Computed values

compound & symmetry & case & method & remark & result \\
\hline
orthorhombic Mo2W3V3 & Immm & (010) surface plane, slab thickness = 4.4 Å & GGA-PBEsol & doubtful: the k-mesh, or the interpolation on it, may be too coarse & density of states within about 0.2 eV of the Fermi level 1.251 states/eV per atom \\
trigonal Mg2EuSb2 & P-3m1 & neutral Mg(Eu) center, pure-element reservoirs, 30-atom supercell & r²SCAN & - & defect formation energy 2.44 eV \\
BaRuP & P4/nmm & - & r²SCAN & - & volume 27.4 Å³/atom \\
tetragonal Al5CoIr4 & P4/mmm & (110) surface plane, slab thickness = 8.4 Å & GGA-PBEsol & - & density of states within about 0.2 eV of the Fermi level 0.496 states/eV per atom; spin polarisation near the Fermi level -6.35 % \\
trigonal ordered W0.5Mo0.5S0.25Te1.75 & P3m1 & neutral V(Te) center (site 6 of 7), 36 atoms/cell & rVV10 & - & net spin moment of the cell 2.01 μB; largest spin moment on one atom 0.588 μB \\
monoclinic Cu6Ni & C2/m & - & MACE-MPA-0 (machine-learned potential) & - & volume 11.9 Å³/atom \\
orthorhombic TiPt3NiSi3 & Cmm2 & - & HSE03 & - & theoretical band gap 0.00 eV \\
orthorhombic Al3Cu2NiZrSc2 & Amm2 & neutral C(i) center, 36 atoms/cell & r²SCAN & - & density of states within about 0.4 eV of the Fermi level 0.563 states/eV per atom \\